Task: estimate the DFT (PBE) result for AuNa4Pb4Pd3 (C222, #21) (remark: doubtful: it includes the strain energy of another functional's geometry).
Answer: excess enthalpy over a mechanical mixture of Fmmm NaAuPb and Fmmm NaPdPb -3.693 meV per atom

Task: estimate the PET-OMat-S (machine-learned potential) result for AuNa2Pb2Pd (F222, #22).
Answer: excess enthalpy over a mechanical mixture of Fmmm NaAuPb and Fmmm NaPdPb -6.871 meV per atom